Computed values

We ran r²SCAN+rVV10 on a free-standing (100) film of 8 cation layers cut from tetragonal (P42/nmc) HfO2 (indexed on a 3.6 × 3.6 × 5.2 Å cell, with 5 H2O taken up on each face per 37 Å² cell) (remark: not checked against measurements; it may have no barrier to the lower form; only metastable) and found that its ΔE vs. bulk m-phase (P21/c) and free H2O at 0 K is -110.2 meV per cation and its E_rel with respect to the lowest minimum located for this film is 25 meV per cation.
We ran transition-state theory on RPBE//r²SCAN+rVV10 on the etch step (*O)3SiF + PF3(g) → (*O)2SiF2 + *OPF2 (PF3 breaking the Si-O back bond) on α-cristobalite SiO2(101) with 4.9 single silanols per nm² (1.63 nm² cell) (remark: r2SCAN+rVV10 missed its lab check on barriers) and found that its log10(r/s⁻¹) for barrier crossing per vacant site from the gas at 1 Torr and 25 °C is -41.6, its log10(r/s⁻¹) for barrier crossing per vacant site from the gas at 1 Torr and 250 °C is -23.3 and its log10(r/s⁻¹) for barrier crossing per vacant site from the gas at 1 Torr and 600 °C is -13.3.
We ran DD-r²SCAN on the (H_i + N_O) complex in bixbyite In2O3 (lowest formation energy configuration for each q) (remark: the pair may not be bound; the supercell may bias an open shell's anisotropy; not checked against measurements) and found that its minimum dE_f/dε over defect orientations for biaxial tensile strain in the (001) plane, q = +3, E_F at the VBM is -220 meV/%, its biaxial strain coefficient of the defect formation energy ((001) plane, tensile positive), highest value over all orientations, charge state +3, Fermi energy at the valence-band edge is -64 meV/%, its minimum ∂E_form/∂ε over orientations, uniaxial tension along [110] with lateral relaxation, charge state +3, Fermi level at E_v is -85 meV/% and its max ∂E_form/∂ε for [110] uniaxial stress, tension positive, maximum taken over orientations, charge state q = +3, ε_F = VBM is -1 meV/%.
When the gas-phase reaction PdCl2(cod) → PdCl2 + cod (cod: 1,5-cyclooctadiene) is calculated with a collision-limit estimate on PBE0-D3(BJ) (remark: not checked against measurements; spin-orbit coupling is treated only roughly), the log10 of the upper limit to the high-pressure-limit rate constant (s⁻¹) at 200 °C is -9.6, the log10 of the upper limit to the high-pressure-limit rate constant (s⁻¹) at 300 °C is -4.6 and the log10 of the upper limit to the high-pressure-limit rate constant (s⁻¹) at 400 °C is -1.0.
We ran r²SCAN-D4//ωB97X-D3(BJ) on dissociative ionization of gas-phase ReBr4 by electron impact to give ReBr3⁺ + Br + 2e⁻ (remark: not checked against measurements) and found that its thermodynamic threshold energy at 0 K is 10.71 eV.
When the reaction N-H* + Si(nPr)Cl3 → N-Si(nPr)Cl2* + HCl (first ligand exchange) on β-Si3N4(0001) terminated with 6.0 NH2 and 6.0 NH groups per nm² (cell cross-section 1.50 nm² parallel to the surface) is calculated with r²SCAN+rVV10 (remark: not checked against measurements), the reactant adsorption energy (negative if bound) is -0.54 eV and the ΔE_rxn from the separated reactants to the separated products, at the most favourable site found is -0.22 eV.
When interstitial N inside the layer in free-standing monolayer ZrNCl (β) is calculated with dielectric-dependent range-separated hybrid r²SCAN (remark: such values missed their lab check), the trap level E_t − E_v (1+/1−) is 1.96 eV, the trap depth E_c − E_t (1+/1−) is 1.92 eV and the ε(+1/-1) vs. vacuum is -6.01 eV.
When the reaction Ta(CH3O)3(NH3)* → Ta(CH3OH)(CH3O)2(NH2)* on N-terminated ε-TaN(10-11) is calculated with RPBE//rev-vdW-DF2 (remark: this method puts whole depositions too far uphill), the ΔE_rxn (species adsorbed separately) is 0.45 eV.
When the reaction H2O(g) → OH* + H* (dissociative adsorption) at neighbouring atoms of two dimers in one row (bare Si and bare Si) on Si(001)-(2×1):H surface, apart from the reacting sites (cell cross-section 2.36 nm² parallel to the surface) is calculated with RPBE//r²SCAN+rVV10 (remark: r2SCAN+rVV10 missed its lab check on barriers), the E_a (relative to the adsorbed state) is 0.07 eV, the E_TS relative to separated reactants is -0.34 eV and the ΔE‡_rev is 2.13 eV.
When the gas-phase dissociative ionization e⁻ + GaMe2(CF3) → GaMe(CF3) + CH3⁺ + 2 e⁻ is calculated with B2GP-PLYP-D3(BJ)//ωB97X-D3(BJ) (remark: not checked against measurements), the thermodynamic threshold energy at 0 K is 13.00 eV.
We ran r²SCAN+rVV10 on CH3 adsorbed on hydroxylated α-Al2O3(0001) with 15.3 × 10¹⁴ bridging OH per cm² (molecular adsorbate, areal density 0.73 nm⁻²) and found that its Q_Bader(adsorbate), net is 0.00 e, its adsorption-induced vacuum level shift is 0.01 eV and its adsorbate spin magnetic moment from Hirshfeld partitioning (absolute value) is 0.95 μB.
When the aqueous cleavage of the Sn-O bond of Sn(OH)3-OGa(OH)2(H2O) (a cluster model of an oxide of In, Ga, Zn or Sn, such as IGZO or ITO) by acid hydrolysis with H3O⁺ (3 further explicit waters, etchant at 1 mol/L, hydrolysis) is calculated with r²SCAN-D4/SMD//B3LYP-D4 (remark: this method missed its lab check; the metal has fewer neighbors than in many solids, so may react far more easily than its film; the metal may hold too few waters; ωB97M-V's barriers on metals are below measured ones; forms with a further bridge, which can be much lower, were left out), the activation free energy at 25 °C (largest rise from the reactants or any earlier minimum) is 40.7 kJ/mol and the log10 of the reaction rate per bond in 1/s from the Eyring equation at 25 °C with 1 M etchant is 5.7.
When gaseous In(CH2tBu)Cl2 is calculated with PBE0-D3(BJ), the dipole moment is 4.52 D, the orbital energy of the HOMO is -8.09 eV, the theoretical HOMO–LUMO gap is 6.51 eV, the E_ZPVE is 396.9 kJ/mol, the S°(298 K) is 458 J/(mol K) and the harmonic wavenumber of the most intense infrared absorption is 355 cm^-1.
We ran RPBE//rev-vdW-DF2 on H2O* + Cl* → HCl* + OH* on Mo(321) (remark: not checked against measurements) and found that its ΔE_rxn (species adsorbed separately) is 1.12 eV.
We ran DFT (r2SCAN) on CaCu2O7Sr2Tl (space group P4/mmm, #123) (geometry optimized at the r²SCAN level) and found that its ballistic-limit conductance per cross-sectional area, current crossing the (001) plane is 0.0328 ×10¹⁵ S/m², its ballistic-limit conductance per cross-sectional area, current crossing the (100) plane is 0.246 ×10¹⁵ S/m², its ballistic-limit conductance per cross-sectional area, current crossing the (110) plane is 0.240 ×10¹⁵ S/m², its ballistic-limit conductance per cross-sectional area, current crossing the (101) plane is 0.238 ×10¹⁵ S/m² and its ballistic-limit conductance per cross-sectional area, current crossing the (111) plane is 0.235 ×10¹⁵ S/m².
When an ordered monolayer of the phosphonic acid C12H11O3P (R-PO(OH)2 → RPO3H* + ½ H2, R = biphenyl-4-yl) on bare Ru(0001) (3.17 molecules per nm², 1 per cell) is calculated with BEEF-vdW on rev-vdW-DF2 geometries (remark: this kind of calculation missed its lab check; such changes were mostly too negative), the change in work function after coating (Δφ) is -1.36 eV.
When the La_C defect in 4H-CSi (space group P6_3mc, #186) (4H, C(h) site, q = -1, La off-center, no phonon–carrier scattering, defect density 1e20 cm⁻³, orientational average) is calculated with PBEsol (partly with r²SCAN force constants) + T-matrix and Boltzmann transport (remark: the same calculation in r2SCAN missed its lab check on dopants that give free carriers; the defect's scattering is probably a little low; from a small supercell, whose images affect the defect strongly), the drop in κ_lat at T = 300 K is 76 % and the defect contribution to the thermal resistivity at 300 K is 7.3 m K/kW.
We ran transition-state theory on r²SCAN-D4//PBE0-D3(BJ) on the gas-phase reaction Pt(dmap)2 + H2O → Pt(OH)(dmap) + Hdmap (dmap: 1-dimethylamino-2-propoxo) (remark: not checked against measurements; the saddle lies below the separated products; the barrier from the reactants' complex may be much higher) and found that its log10 k_eff (s⁻¹) per molecule at 100 Pa co-reactant pressure and 200 °C is -8.6, its log10 k_eff (s⁻¹) per molecule at 100 Pa co-reactant pressure and 300 °C is -5.4 and its log10 k_eff (s⁻¹) per molecule at 100 Pa co-reactant pressure and 400 °C is -4.2.
When the layered hexagonal polymorph of AlN with its layers kept planar (wz (0001) in-plane lattice, ε_∥ = +1%) is calculated with r²SCAN+rVV10, the effective coordination number (ECN) of Al is 3.8, the average bond length l_av of Al is 1.848 Å, the effective coordination number (ECN) of N is 3.8 and the average bond length l_av of N is 1.848 Å.
We ran hybrid DFT (HSE06) on amorphous gallium zinc oxide (Ga:Zn = 1:5 in atomic ratio) with interstitial hydrogen (sample average, E_F set to the CBM, μ = ½E(H2)) (remark: a learned potential made the glass; not checked against measurements) and found that its min. E_f over sites (charge state +1) is -0.84 eV and its minimum formation energy across sites in the -1 charge state, excluding non-hydride configurations at -1 is 0.27 eV.
We ran DFT (PBEsol) on Pt5GaP (space group P4/mmm) (r2SCAN structure) (remark: the lattice has imaginary phonons at 295 K in one or more functionals) and found that its mean Fermi velocity v_F is 6.33 ×10⁵ m/s.
We ran TASK on r²SCAN geometries on β-Ga2O3 (C2/m) with Nb on 4.17% of the Ga sites (1.6×10²¹ cm⁻³) (periodic array of neutral dopants, site beside 6 O, at the undoped r2SCAN lattice, site symmetry m, no spin-orbit coupling) (remark: the same calculation in HSE06 missed its lab check; dopant states pin the Fermi level, so the carrier count is an estimate) and found that its Fermi level relative to the valence band maximum is 4.558 eV and its optical band gap widening is 0.500 eV.
We ran r²SCAN with semicore states on an O atom (bonded to 3 In and 1 Ga at 2.07 to 2.20 Å) in amorphous indium gallium zinc oxide with an atomic ratio of In:Ga:Zn = 4:1:1 (quenched structure 2, no defects) (remark: such values missed their lab check; a learned potential made the glass) and found that its ¹⁷O quadrupole coupling constant (C_Q) is 2.13 MHz.
We ran r²SCAN-D4//ωB97X-D3(BJ) on the H⁻ + C2H3⁺ ion-pair channel of gas-phase C2H4 under electron impact (parent molecule: ethylene) (remark: not checked against measurements) and found that its thermodynamic threshold energy at 0 K is 12.54 eV.
When the fragmentation of gaseous SiCl3Br⁺ to SiCl2Br⁺ and a neutral Cl atom is calculated with ωB97M-V//ωB97X-D3(BJ) (remark: not checked against measurements), the energy change on dissociation at 0 K is 1.56 eV.
When the reaction of [Ga(H3SiO4)(H2O)5]²⁺ with H3SiO4⁻ in water to give [Ga(H3SiO4)2(H2O)4]⁺ and H2O (ligand, in any protonation state: silicate) is calculated with r²SCAN-D4/SMD//B3LYP-D4 with no outer waters (remark: the same calculation in ωB97M-V/SMD missed its lab check; the method's mean absolute error on like measurements is 8.8 log units), the base-10 logarithm of the binding constant K at 25 °C is 17.2.
When a Ge dangling bond backed by two Si and one Ge near the interface of SiO2 on relaxed Si0.25Ge0.75(001) (1.4 Å into the Si0.25Ge0.75 from interface 1, total charge 0, reaction: Ge• + HF → Ge-F + H) is calculated with DFT (r2SCAN) (remark: one path at one site in one model; the released atom ends up bonded, not free; only H's modes are counted; not checked against measurements), the zero-point energy of the transition state minus that of the reactant state, with hydrogen is -0.196 eV, the zero-point energy contribution to the forward reaction barrier for deuterium is -0.139 eV, the ZPVE correction to the reverse reaction barrier with H is -0.102 eV, the ΔE_ZPE,rev (D) is -0.072 eV, the zero-point energy of the products minus that of the reactants, with hydrogen is -0.094 eV and the zero-point energy contribution to ΔE of reaction, with deuterium is -0.066 eV.
When the breakup of a free Te(NH2) molecule into atomic tellurium and NH2⁻ on electron capture is calculated with B2GP-PLYP-D3(BJ)//ωB97X-D3(BJ) (remark: not checked against measurements), the thermodynamic threshold energy at 0 K is 1.54 eV.
When an O atom (neighbours Ga at 1.89 Å (which has 4 O), Zn at 2.02 Å (4 O), In at 2.24 Å (6 O), In at 2.35 Å (5 O); 3.54 Å from the defect) at an O vacancy holding one H (charge +1; as H on metal; the missing O was bonded to 3 In and 1 Zn; nearest metals Zn at 1.6 Å, In at 2.1 Å, In at 2.6 Å, Zn at 3.0 Å and In at 3.0 Å) in amorphous In-Ga-Zn oxide (In:Ga:Zn = 5:1:3) is calculated with DFT (r2SCAN) (remark: not checked against measurements; a learned potential made the glass; without the cell's charged background, about 0.2 eV higher per unit of positive charge; with the core hole its sign may differ), the O 1s binding energy shift in the initial-state approximation, relative to the O mean in the pristine film is 0.09 eV and the O 1s BE shift (initial state only, same atom, defective minus pristine) is 0.73 eV.
When vacancy-compensated Y-doped Pca2₁ HfO2, Y on 12.5% of cation sites and vacancies on 3.12% of O sites (stress-free, one Hf28Y4O62 SQS, homogeneous ferroelectric reversal along the tetragonal-mediated path) is calculated with r²SCAN+rVV10 (remark: this method missed its lab check; real films switch at far lower fields), the E_c,int from the path's maximum slope, forward direction is 9.5 MV/cm and the intrinsic coercive field for backward switching, from the steepest slope of the energy path is 3.0 MV/cm.
We ran RPBE + a wind-force scattering model on the jump of one host Al atom into a neighboring Al vacancy in Cu2Al3 (space group P-3m1) (2.8 Å jump with fractional vector 0.33, 0.67, 0.3, from the 2d Al site to an equivalent one) (remark: the same calculation in r2SCAN missed its lab check) and found that its electron-wind parameter K = ρZ_wind for I ∥ jump vector, counted negative when the wind drives the atom along the electron flow is -74 μΩ-cm.
We ran DFT (r2SCAN) on vacancy-assisted Mo migration in B2Ti (space group P6/mmm, #191) (substitutional on the Ti site, paired with V_Ti) (remark: this method missed its lab check; may not be converged with the cell's size) and found that its activation energy for diffusion with a frozen-in vacancy concentration is 6.75 eV.